Within DD-r2SCAN, the Be_Si–Ti_Si complex in 4H-SiC (lowest-energy configuration for each charge state) (remark: not checked against measurements) is found to have a lowest principal value of the elastic dipole (positive if it expands the crystal) (charge -1, Fermi level at the valence band top) of 5.1 eV, a middle principal value of the elastic dipole (positive if it expands the crystal) (charge -1, Fermi level at the valence band top) of 8.0 eV and a highest principal value of the elastic dipole (positive if it expands the crystal) (charge -1, Fermi level at the valence band top) of 9.1 eV.
Within HSE06, the C_O–F_O complex in sapphire (Al2O3) (lowest-energy configuration for each charge state) (remark: the pair may not be bound; the supercell may bias an open shell's anisotropy; not checked against measurements) is found to have a lowest principal value of the elastic dipole (positive if it expands the crystal) (charge +2, Fermi level at the valence band top) of 5.2 eV, a middle principal value of the elastic dipole (positive if it expands the crystal) (charge +2, Fermi level at the valence band top) of 8.9 eV and a highest principal value of the elastic dipole (positive if it expands the crystal) (charge +2, Fermi level at the valence band top) of 24.3 eV.
Within r²SCAN, C on O's site next to Zr on Si's site in α-quartz SiO2 (P3221) (in its lowest form at each charge) (remark: depends on the cell's size; not checked against measurements) is found to have a lowest principal value of the elastic dipole (positive if it expands the crystal) (charge +2, Fermi level at the valence band top) of -15.9 eV, a middle principal value of the elastic dipole (positive if it expands the crystal) (charge +2, Fermi level at the valence band top) of 3.6 eV and a highest principal value of the elastic dipole (positive if it expands the crystal) (charge +2, Fermi level at the valence band top) of 17.7 eV.
Ca on Hf's site next to F on O's site in monoclinic HfO2 (P21/c) (in its lowest form at each charge) was studied in DD-r2SCAN (remark: not checked against measurements), where its lowest principal value of the elastic dipole (positive if it expands the crystal) (charge -1, Fermi level at the valence band top) equals 7.1 eV, its middle principal value of the elastic dipole (positive if it expands the crystal) (charge -1, Fermi level at the valence band top) equals 8.7 eV and its highest principal value of the elastic dipole (positive if it expands the crystal) (charge -1, Fermi level at the valence band top) equals 15.4 eV.
The Pt_Si–O_i complex in diamond cubic Si (Fd-3m) (lowest-energy configuration for each charge state) was studied in HSE06, where its lowest principal value of the elastic dipole (positive if it expands the crystal) (charge +1, Fermi level at the valence band top) equals -0.2 eV, its middle principal value of the elastic dipole (positive if it expands the crystal) (charge +1, Fermi level at the valence band top) equals 1.8 eV and its highest principal value of the elastic dipole (positive if it expands the crystal) (charge +1, Fermi level at the valence band top) equals 18.4 eV.